Calculated properties

Q: What does r2SCAN give for PtRhRu₄ (space group C2/m, No. 12)?
A: The average Bader charge of Ru is 0.16 e, the average Bader charge of Rh is -0.12 e and the average Bader charge of Pt is -0.50 e.

Task: estimate the r2SCAN+rVV10 result for C₁₄H₁₆ClNO₂ (space group P2₁, No. 4).
Answer: mean Bader atomic volume of carbon 8.8 Å³, mean Bader atomic volume of hydrogen 6.6 Å³, mean Bader atomic volume of oxygen 16.4 Å³, mean Bader atomic volume of nitrogen 10.4 Å³ and mean Bader atomic volume of chlorine 29.9 Å³

Task: estimate the r2SCAN+U result for cobalt(II) pyroarsenate (space group Cm, No. 8).
Answer: mean Bader atomic volume of cobalt 10.0 Å³, mean Bader atomic volume of arsenic 7.2 Å³ and mean Bader atomic volume of oxygen 13.7 Å³

Task: estimate the r2SCAN+rVV10 result for C15H11BrO2S (space group P-1).
Answer: energy above the hull (EAH) 243 meV atom⁻¹, E_coh per atom 5.12 eV atom⁻¹ and density 1.77 g/cm3